{"formula": "4H-SiC", "sg": "P63mc", "case": "Li on C's site, 4H polytype, quasi-cubic (k) C site, charge +1, Li relaxed off the site, like an interstitial beside a vacancy, no free-carrier scattering, 1e20 defects/cm³, averaged over directions", "xc": "HSE06 (partly with r2SCAN force constants) + T-matrix and Boltzmann transport", "remark": "the same calculation in r2SCAN missed its lab check on dopants that give free carriers; the defect's scattering is probably a little low; from a small supercell, whose images affect the defect strongly", "relative reduction in κ_ph (300 K) [%]": 68, "additional thermal resistivity at 300 K [m K/kW]": 4.5}
{"formula": "cubic diamond (carbon)", "case": "F_i defect, charge -1, no free-carrier scattering, 1e20 defects/cm³", "xc": "r2SCAN + T-matrix and Boltzmann transport", "remark": "this method missed its lab check on dopants that give free carriers; may not be converged in the phonon mesh; rough, as an atom is too loosely held to be harmonic", "relative reduction in κ_ph (300 K) [%]": 62, "additional thermal resistivity at 300 K [m K/kW]": 0.71}
{"formula": "hexagonal gallium(III) nitride", "case": "Mn_Ga defect, charge +2, 2 unpaired electrons, no free-carrier scattering, 1e20 defects/cm³, averaged over directions", "xc": "PBEsol (partly with r2SCAN force constants) + T-matrix and Boltzmann transport", "remark": "the same calculation in r2SCAN missed its lab check on dopants that give free carriers; the defect's scattering is probably a little low; leaves out scattering by the defect's spin or reorientation; the change in the bonds probably reaches beyond the atoms calculated; from a small supercell, whose images affect the defect strongly", "relative reduction in κ_ph (300 K) [%]": 35, "additional thermal resistivity at 300 K [m K/kW]": 2.3}
{"formula": "wurtzite aluminum nitride", "sg": "P63mc", "case": "As_i defect, neutral, 1 unpaired electron, 1e20 defects/cm³, averaged over directions", "xc": "r2SCAN + T-matrix and Boltzmann transport", "remark": "this method missed its lab check; leaves out scattering by the defect's spin or reorientation", "relative reduction in κ_ph (300 K) [%]": 71, "additional thermal resistivity at 300 K [m K/kW]": 7.0}